- W (space group Im-3m, #229), [01-1] step (for a miscut toward (111)) on the (211) surface, obtained from the unreconstructed stepped (322) surface with single-layer steps and 9.1 Å terraces: RPBE on rescaled PBEsol geometries (remark: such dipoles came out smaller than the few measured ones) electric dipole moment of one repeat length of step (positive for work function change ΔΦ < 0) 0.166 D
- Ni (space group Fm-3m, #225), step edge parallel to [010] between (100) terraces, obtained from the unreconstructed stepped (501) surface with single-layer steps and 8.7 Å terraces: LDA on rescaled PBEsol geometries (remark: such dipoles came out smaller than the few measured ones) electric dipole moment of one repeat length of step (positive for work function change ΔΦ < 0) 0.184 D
- Co (space group P63/mmc, #194), [-12-10] step (for a miscut toward (0001)) on the (10-11) surface, monolayer-high step on the unreconstructed (10-12) vicinal surface, 5.5 Å wide terraces with closely spaced top two planes, PBEsol minimum-energy edge termination with 7-fold coordinated Co as its least coordinated atom: r2SCAN+rVV10 on rescaled PBEsol geometries (remark: such dipoles came out smaller than the few measured ones) electric dipole moment of one repeat length of step (positive for work function change ΔΦ < 0) 0.091 D
- Si2W, step edge parallel to [1-11] between (110) terraces, single-layer step on vicinal C11b (4 3 -1), unreconstructed, L_terrace = 13.7 Å, PBEsol third-lowest-energy termination at midpoint chemical potentials, least-coordinated W with CN 5, deficit of 1 Si atom per step period relative to stoichiometry: RPBE on rescaled PBEsol geometries (remark: such dipoles came out smaller than the few measured ones) electric dipole moment of one repeat length of step (positive for work function change ΔΦ < 0) 0.380 D